HISS predicts that an O vacancy with added F near the interface of SiO2 on Si(001) (model 3) (5.6 Å into the amorphous SiO2 from interface 1) (remark: one site in one model; not checked against measurements) has an energy of passivation with F2 molecules as the source or sink of atoms (EF midway between the Si VBM and CBM, negative if exothermic) of -4.58 eV and a defect passivation energy with HF as the reactant and 1/2 H2 as the byproduct (Fermi energy at the center of the silicon bandgap, negative if exothermic) of -1.54 eV.